## AsSbS3 [C2/m]
r²SCAN+D3(BJ) results
mean nearest-neighbour (NN) distance of arsenic for a coordination number of 3: 2.338 Å

## Sb₄AsPS₄ [#8]
GGA-PBEsol results
mean nearest-neighbour (NN) distance of arsenic for a coordination number of 3: 2.576 Å
mean nearest-neighbour (NN) distance of phosphorus for a coordination number of 3: 2.527 Å

## B₄AlSb₃As₂ [#44]
GGA-PBE results
mean nearest-neighbour (NN) distance of arsenic for a coordination number of 3: 2.147 Å